DFT results

AuAg$_2$K$_3$F$_6$ in C2/m was studied in HISS+SOC, where its Debye temperature from elastic wave velocities equals 131.5 K. InK$_2$RbCl$_4$ in P2/m was studied in DFT-PBEsol, where its Debye temperature from elastic wave velocities equals 185.9 K.